DFT results

Formula & System & Theory & Remark & Cl 2p3/2 core-level binding energy (CLBE, from the surface's pre-adsorption vacuum level, aligned to one measured peak) [eV] \\
\hline
non-crystalline HfO2 carrying 6.7 OH per nm² of surface & Cl atom (bonded to B, and to Hf of the surface) of intact adsorbed BCl3, at a coverage of 0.84/nm² & HSE06 ΔSCF on r2SCAN+rVV10 geometries & its lab check passed, but had no case like this; one small patch, and a learned potential made the glass; a bond of the surface opens & 203.59 \\